F2 La1 Lu3 N2 Se2 (space group Cm), +1% (010) biaxial strain, out-of-plane dimension fixed | PBEsol | energy relative to the unstrained structure 1.761 meV/atom | mean in-plane stress σ∥ (positive = tensile) 1.485 GPa
ordered GaP0.5As0.5 (space group P3m1), -1% (0001) biaxial strain | SevenNet-0 (machine-learned potential) | energy relative to the unstrained structure 1.679 meV/atom | mean in-plane stress σ∥ (positive = tensile) -1.221 GPa
In3GaP2As2 (space group Amm2), +3.38% shear strain between [100] and [010] | r2SCAN-L | energy relative to the unstrained structure 1.922 meV/atom | τ_shear 0.713 GPa
zinc blende GaN (space group F-43m), -3% (110) biaxial strain | PET-MAD-S 1.6 (machine-learned potential) | energy relative to the unstrained structure 27.49 meV/atom | mean in-plane stress σ∥ (positive = tensile) -13.35 GPa
InAlN2 (space group P3m1), +1% biaxial strain in the (11-20) plane, other dimensions held | PET-MAD-S 1.6 (machine-learned potential) | energy relative to the unstrained structure 3.318 meV/atom | mean in-plane stress σ∥ (positive = tensile) 4.009 GPa
hcp Ru, under uniaxial strain of +3% in the [0001] direction, other dimensions fixed | MACE-MPA-0 (machine-learned potential) | energy relative to the unstrained structure 23.32 meV/atom | uniaxial stress (tension positive) 17.28 GPa
ScInN2 (space group R-3m), +2.4% biaxial strain in the (0001) plane, other dimensions held | optB86b-vdW | energy relative to the unstrained structure 19.24 meV/atom | mean in-plane stress σ∥ (positive = tensile) 10.31 GPa
ordered In0.2Ga0.4Al0.4As (space group I-4m2), uniaxial [110] strain of -1.5% | PBEsol | energy relative to the unstrained structure 1.126 meV/atom | uniaxial stress (tension positive) -0.994 GPa
O6 Os2 Sr1 (space group P-31m), +1.5% (0001) biaxial strain | LDA | energy relative to the unstrained structure 5.389 meV/atom | mean in-plane stress σ∥ (positive = tensile) 4.364 GPa
ordered Ga1.5Al0.5NP (space group Cm), under uniaxial strain of +1.5% in the [010] direction, other dimensions fixed | PET-OMat-S+D3(BJ) (machine-learned potential) | energy relative to the unstrained structure 2.375 meV/atom | uniaxial stress (tension positive) 3.312 GPa
ordered Na1.5Li0.5SrO2 (space group Cm), +2% (100) biaxial strain, out-of-plane dimension fixed | MACE-MPA-0+D3(BJ) (machine-learned potential) | energy relative to the unstrained structure 5.580 meV/atom | mean in-plane stress σ∥ (positive = tensile) 2.958 GPa
zinc blende AlN, +2.25% shear, axes [110] and [001] | vdW-DF-cx | energy relative to the unstrained structure 2.993 meV/atom | τ_shear 4.023 GPa
Cd1 Pb3 Te4 (space group Pmmm), +2% (001) biaxial strain, out-of-plane dimension fixed | PET-OMAD-S (machine-learned potential) | energy relative to the unstrained structure 7.181 meV/atom | mean in-plane stress σ∥ (positive = tensile) 1.714 GPa
rutile SnO2 (space group P42/mnm), +1.2% shear strain between [001] and [110] | r2SCAN | energy relative to the unstrained structure 0.541 meV/atom | τ_shear 1.194 GPa
orthorhombic SnS (space group Pnma), uniaxial [001] strain of -2% | optPBE-vdW | energy relative to the unstrained structure 0.629 meV/atom | uniaxial stress (tension positive) -0.348 GPa
Al1 V3 (space group Pm-3n), under uniaxial strain of +1.5% in the [110] direction, other dimensions fixed | r2SCAN (remark: doubtful) | energy relative to the unstrained structure 2.128 meV/atom | uniaxial stress (tension positive) 3.175 GPa
As1 Cd1 Ga1 S1 (space group R3m), +2% (0001) biaxial strain, out-of-plane dimension fixed | PBEsol | energy relative to the unstrained structure 6.882 meV/atom | mean in-plane stress σ∥ (positive = tensile) 2.777 GPa
Al3 As2 Sb1 (space group Imm2), +3% (010) biaxial strain | PET-OMat-S (machine-learned potential) | energy relative to the unstrained structure 17.85 meV/atom | mean in-plane stress σ∥ (positive = tensile) 3.597 GPa
SnSiO4 (space group Cmmm), +1% biaxial strain in the (010) plane | OFR2 | energy relative to the unstrained structure 4.637 meV/atom | mean in-plane stress σ∥ (positive = tensile) 7.027 GPa
ordered LiMg0.5Zn0.5N (space group R3m), +3% shear, axes [11-20] and [1-100] | PET-MAD-S 1.6+D3(BJ) (machine-learned potential) | energy relative to the unstrained structure 2.834 meV/atom | τ_shear 3.091 GPa
Cr1 Mo2 S2 Se4 (space group P3m1), -1% (0001) biaxial strain | LDA (remark: not the ground state; doubtful) | energy relative to the unstrained structure 2.904 meV/atom | mean in-plane stress σ∥ (positive = tensile) -2.555 GPa
O1 Sn1 (space group Pmn21), +3.6% shear, axes [100] and [001] | r2SCAN+rVV10 | energy relative to the unstrained structure 2.217 meV/atom | τ_shear 1.038 GPa
ordered Si0.5Ge0.5 (space group P-6m2), +1% (0001) biaxial strain, out-of-plane dimension fixed | PBEsol | energy relative to the unstrained structure 2.713 meV/atom | mean in-plane stress σ∥ (positive = tensile) 2.021 GPa
Be1 Se1 Te4 Zn4 (space group Imm2), +0.75% (001) biaxial strain | PET-OMAD-S+D3(BJ) (machine-learned potential) | energy relative to the unstrained structure 0.566 meV/atom | mean in-plane stress σ∥ (positive = tensile) 0.505 GPa
Cl4 Ga1 Se1 Ta1 (space group C2), under uniaxial strain of -3% in the [100] direction, other dimensions fixed | r2SCAN+rVV10 | energy relative to the unstrained structure 2.704 meV/atom | uniaxial stress (tension positive) -1.180 GPa
ordered Ba0.25Sr0.5Ca0.25Se (space group Cmmm), +0.75% (010) biaxial strain | r2SCAN | energy relative to the unstrained structure 1.175 meV/atom | mean in-plane stress σ∥ (positive = tensile) 0.794 GPa
Cu1 F3 (space group P6322), -2% (10-10) biaxial strain | PET-MAD-S 1.6 (machine-learned potential) | energy relative to the unstrained structure 3.894 meV/atom | mean in-plane stress σ∥ (positive = tensile) -2.971 GPa
H2 N1 Na1 (space group P-421m), -1.5% (001) biaxial strain | LDA | energy relative to the unstrained structure 0.991 meV/atom | mean in-plane stress σ∥ (positive = tensile) -1.060 GPa
Ge3 Se1 Te2 (space group P3m1), +2.4% (0001) biaxial strain, out-of-plane dimension fixed | PET-OMat-S (machine-learned potential) | energy relative to the unstrained structure 8.810 meV/atom | mean in-plane stress σ∥ (positive = tensile) 2.124 GPa
wurtzite ZnO (space group P63mc), +6.75% shear strain between [0001] and [1-100] | r2SCAN | energy relative to the unstrained structure 6.472 meV/atom | τ_shear 2.534 GPa
Pt2 S3 Se3 Ti1 (space group P3m1), -1.5% (0001) biaxial strain | optB88-vdW | energy relative to the unstrained structure 4.588 meV/atom | mean in-plane stress σ∥ (positive = tensile) -2.321 GPa
B3 In1 N4 (space group P-43m), +1% (111) biaxial strain | SevenNet-0 (machine-learned potential) | energy relative to the unstrained structure 2.285 meV/atom | mean in-plane stress σ∥ (positive = tensile) 4.593 GPa